Calculated properties

ZrSnO4 in Pca2_1, No. 29 | r2SCAN | volume: 12 Å3/atom